DFT results

crystal	system	theory	remark	quadrupole coupling C_Q of ¹¹⁵In [MHz]	field-gradient asymmetry η
amorphous-phase InGaZnO4	In atom (bonded to 6 O; 2.68 Å from the defect) at interstitial H (charge +1; as a hydroxyl; nearest metals Zn at 2.3 Å, Zn at 2.4 Å, Zn at 2.5 Å, In at 2.5 Å and In at 2.7 Å)	r2SCAN	such values missed their lab check, which had only other elements; a learned potential made the glass	-172	0.71